formula & space group & functional & result \\
\hline
As1 Pd2 Sb1 Sr1 & No. 139 & DFT-r2SCAN & mean Bader charge (Sr) 1.45 e; mean Bader charge (Pd) -0.48 e; mean Bader charge (Sb) -0.22 e; mean Bader charge (As) -0.27 e \\
Cr3 P1 & No. 223 & DFT-r2SCAN & volume 11 Å³/atom \\
Cu1 O3 Rh1 & No. 65 & r2SCAN+U & absorption of a small sphere in water (400 to 700 nm) 15 μm²/μm³; absorption of a small sphere in water (700 to 1350 nm) 9.0 μm²/μm³ \\
C₅H₄MgN₂O₅ & No. 4 & r2SCAN+rVV10 & bulk modulus 39 GPa \\